crystal	space group	case	theory	calculated direct gap E_g,dir [eV]
trigonal Ga5AlN6 (10-10) surface	P31m, #157	4.8-Å-thick slab	PBE0@PBE	3.245